First-principles data

* Ra₃Tc₂O₉ (R3̄m): r²SCAN calculated band gap with spin-orbit coupling 0.00 eV
* LaMg₂PtIn (I4mm): r²SCAN colour CIELAB (L*) 81, colour CIELAB (a*) 0.00, colour CIELAB (b*) 7, colour CIELAB (C*) 7
* Ca₃Au₁₄Bi (P3m1): r²SCAN formation energy -0.43 eV per atom
* Sr₂AgIn₃Sn₄ (P4̄m2): r²SCAN interband ε2 (0.5 eV) 37, interband ε2 (0.75 eV) 24, interband ε2 (1 eV) 16, interband ε2 (1.25 eV) 13, interband ε2 (1.5 eV) 19, interband ε2 (2 eV) 29
* Zr4CN (I41md): r²SCAN permittivity at 633 nm (ε1) 2.6, permittivity at 633 nm (ε2) 14
* K₂PbGeO₄ (Pmn2₁): r²SCAN electron mass (along a) 0.66 m_e, electron mass (along b) 0.79 m_e, electron mass (along c) 0.98 m_e
* Na5SiAs3 (P21/c): r²SCAN mean Bader charge (Na) 0.81 e, mean Bader charge (Si) 0.99 e, mean Bader charge (As) -1.68 e
* Hf₂MoAl (Fm3̄m): r²SCAN permittivity at 633 nm (ε1) 2.8, permittivity at 633 nm (ε2) 19